First-principles data

| Crystal | Functional | Remark | Result |
|---|---|---|---|
| melt-quenched amorphous 63.4HfO2–27.3SiO2–9.3Nb2O5 (mol%) | r2SCAN+rVV10 | a learned potential made the glass | mass per unit volume 6.527 g/cm3; Young's modulus of elasticity 101.103 GPa; average cation coordination number 5.513; average bond distance 1.983 angstrom; E_form -3.343 eV atom⁻¹ |
| melt-quenched amorphous Ge5Te89Se6 | r2SCAN+rVV10 | a learned potential made the glass | volumetric mass density 5.61 g/cm3 |
| melt-quenched amorphous 24.2Nb2O5–42.2TiO2–33.5HfO2 (mol%) | r2SCAN+rVV10 | a learned potential made the glass | mass per unit volume 5.479 g/cm3; Young's modulus of elasticity 100.955 GPa; average cation coordination number 5.768; average bond distance 1.998 angstrom; E_form -3.212 eV atom⁻¹ |
| melt-quenched amorphous 61.4SnO2–13.6Al2O3–25ZnO (mol%) | r2SCAN+rVV10 | a learned potential made the glass | mass per unit volume 5.767 g/cm3; Young's modulus of elasticity 129.106 GPa; average cation coordination number 5.274; average bond distance 1.999 angstrom; E_form -2.046 eV atom⁻¹ |
| melt-quenched amorphous Ga22Se78 | r2SCAN+rVV10 | a learned potential made the glass | mass per unit volume 4.472 g/cm3; Young's modulus of elasticity 18.975 GPa; average atomic coordination 2.610; average bond distance 2.404 angstrom; E_form -0.268 eV atom⁻¹ |
| amorphous Sb16Ge15Sn7Se62 | r2SCAN+rVV10 | a learned potential made the glass | mass per unit volume 4.809 g/cm3; Young's modulus of elasticity 18.752 GPa; average atomic coordination 2.610; average bond distance 2.540 angstrom; E_form -0.233 eV atom⁻¹ |
| melt-quenched amorphous As31Ga8Se61 | a learned potential | - | density (d) 4.341 g/cm3; atomic density (N) 33.965 atoms/nm³; average coordination number Z 2.516 |
| amorphous Al58Sc42 oxide | r2SCAN+rVV10 | a learned potential made the glass | mass per unit volume 3.456 g/cm3; Young's modulus of elasticity 145.149 GPa; average cation coordination number 5.188; average bond distance 1.961 angstrom; E_form -3.464 eV atom⁻¹ |
| amorphous Ge21S61Te18 | r2SCAN+rVV10 | a learned potential made the glass | volumetric mass density 3.27 g/cm3 |
| melt-quenched amorphous 28.8Al2O3–32.9MgO–30.1HfO2–8.2Y2O3 (mol%) | r2SCAN+rVV10 | a learned potential made the glass | mass per unit volume 5.210 g/cm3; Young's modulus of elasticity 146.548 GPa; average cation coordination number 5.314; average bond distance 2.014 angstrom; E_form -3.377 eV atom⁻¹ |
| melt-quenched amorphous 80.2ZnO–15.6Ga2O3–4.2In2O3 (mol%) | r2SCAN+rVV10 | a learned potential made the glass | volumetric mass density 5.47 g/cm3 |
| melt-quenched amorphous 71SnO2–29HfO2 (mol%) | r2SCAN+rVV10 | a learned potential made the glass | mass per unit volume 7.340 g/cm3; Young's modulus of elasticity 123.314 GPa; average cation coordination number 6.089; average bond distance 2.080 angstrom; E_form -2.300 eV atom⁻¹ |